DFT (PBEsol) run on S diffusion along the Σ9 (221)[1-10] symmetric tilt grain boundary in fcc Rh (remark: the same calculation in r2SCAN missed its lab check) finished: activation energy for migration of the S–vacancy pair on Rh sites along [1-10] = 0.91 eV, activation energy for migration of the S–vacancy pair on Rh sites along [11-4] = 1.57 eV, S interstitial(cy) migration barrier along [1-10] = 0.77 eV